Simulation summary

We ran PET-OMAD-S (machine-learned potential) on PdIrSi [#216] and found that its bulk elastic modulus is 220 GPa.

We ran revTPSS on Ga4Se3S [#186] and found that its calculated VBM–CBM gap is 1.29 eV.